Simulation summary

r2SCAN ΔSCF gives a Ga atom (neighbours O at 1.82, 1.84, 1.85 and 1.88 Å; nearest metal Zn at 2.84 Å; 3.35 Å from the defect) at an O vacancy (charge +2; the missing O was bonded to 1 Ga and 3 Zn; nearest metals Zn at 2.2 Å, Ga at 2.3 Å, Zn at 2.5 Å, Zn at 2.6 Å and Ga at 3.1 Å) in amorphous In-Ga-Zn-O (In:Ga:Zn = 1:3:6) (remark: not checked against measurements; a learned potential made the glass; includes a lasting rearrangement of the glass; without the cell's charged background, about 0.2 eV higher per unit of positive charge) a Ga 2p binding energy relative to the average for gallium in the defect-free film of -0.11 eV.
r2SCAN ΔSCF predicts that a Ga atom (neighbours O at 1.89, 1.95, 2.01 and 2.14 Å; H at 1.58 Å; nearest metal Ga at 2.81 Å; 1.58 Å from the defect) at an O vacancy with one H 3.6 Å away (charge -1; as H on metal; the missing O was bonded to 1 Ga and 3 Zn; the metals nearest to the vacant site are Zn at 1.2 Å, Ga at 1.6 Å, Zn at 2.4 Å, Ga at 3.0 Å and Ga at 3.5 Å) in amorphous In-Ga-Zn oxide (In:Ga:Zn = 1:3:2) (remark: not checked against measurements; a learned potential made the glass; metals trap two of the electrons, and in HSE06 such forms are almost never as stable as charge +1; without the cell's charged background, about 0.2 eV higher per unit of positive charge) has a Ga 2p binding energy relative to the average for gallium in the defect-free film of -0.07 eV.